Simulation summary

At the r2SCAN meta-GGA level, Ca2Rh3Ga (R-3m) shows a reflectivity for light of wavelength 450 nm of 58 %, a reflectivity for light of wavelength 550 nm of 64 %, a reflectivity for light of wavelength 633 nm of 63 % and a reflectivity for light of wavelength 650 nm of 62 %.